compound, space group, system, method, result, observed
ZnCuCl3, "Cmc21, #36", -, rVV10, lowest optical phonon at the zone centre (negative if imaginary) -46.96 cm⁻¹, -
AuTi2As3, P-4m2, -, HSE, calculated band gap 0.00 eV, -
Al2S3 (aluminium sulfide), "C2/m, #12", -2% biaxial strain in the (001) plane, MACE-MPA-0+D3(BJ) (machine-learned potential), "energy relative to the unstrained cell 7.162 meV/atom; mean in-plane stress, positive in tension -2.702 GPa", -
NaKS, "P4/nmm, #129", -, PET-OMat-S+D3(BJ) (machine-learned potential), lowest optical phonon at the zone centre (negative if imaginary) 91.45 cm⁻¹, -
CaGa3, Pm-3m, -, DFT-LDA, density of states within about 0.2 eV of the Fermi level 0.393 states/eV per atom; mean Fermi velocity 9.781 10⁵ m/s; shear modulus (Hill average) 39.45 GPa; Young's modulus (Hill average) 95.85 GPa; elastic constant C11 103.2 GPa; elastic constant C12 32.39 GPa, -
Mg2TiO4 (magnesium orthotitanate), "P-3m1, #164", -, GGA-PBEsol, static permittivity 9.8, Mg2TiO4 (Fd-3m): static permittivity 16 (ceramic)
Ba2PbS3, P-3m1, -, r²SCAN, volume 30.9 Å³/atom, -
W5Al2, "R-3m, #166", -, HSE, volume 15.6 Å³/atom, -